Computed values

CuScSnSe3 in P21/m by r²SCAN => mean Bader charge (Cu) 0.32 e, mean Bader charge (Sc) 1.78 e, mean Bader charge (Sn) 1.05 e, mean Bader charge (Se) -1.05 e